Computed values

formula; symmetry; theory; result
RaSc2O4; Pnma; r²SCAN with independent particles and HSE06's gap; Vd 37.4
Mg3As2I12; P2/m; r²SCAN with independent particles and HSE06's gap; "Vd 6.8; spread of the absorption onset energy E_onset between polarisations 0.17 eV; independent-particle electronic dielectric constant 5.38; theoretical maximum solar cell efficiency for a film 500 nm thick 5.5 %; absorption coefficient at 589 nm 0.00 per μm"
GaO; Pnnm; r²SCAN with independent particles and HSE06's gap; "Vd 15.5; spread of the absorption onset energy E_onset between polarisations 1.89 eV; independent-particle electronic dielectric constant 3.96; theoretical maximum solar cell efficiency for a film 500 nm thick 4.1 %; absorption coefficient at 589 nm 0.00 per μm"
Hg2MoO4; P2/c; r²SCAN with independent particles and HSE06's gap; "Vd 14.8; spread of the absorption onset energy E_onset between polarisations 0.43 eV; independent-particle electronic dielectric constant 4.60; theoretical maximum solar cell efficiency for a film 500 nm thick 1.0 %; absorption coefficient at 589 nm 0.00 per μm"
YSiHBrF3; Pm; r²SCAN with independent particles and HSE06's gap; "Vd 20.0; spread of the absorption onset energy E_onset between polarisations 1.98 eV; independent-particle electronic dielectric constant 3.07; theoretical maximum solar cell efficiency for a film 500 nm thick 0.5 %; absorption coefficient at 589 nm 0.00 per μm"
Li2BaSnS4; I-42m; r²SCAN+rVV10 with independent particles and HSE06's gap; "Vd 17.9; spread of the absorption onset energy E_onset between polarisations 0.06 eV; independent-particle electronic dielectric constant 4.72; theoretical maximum solar cell efficiency for a film 500 nm thick 0.0 %; absorption coefficient at 589 nm 0.00 per μm"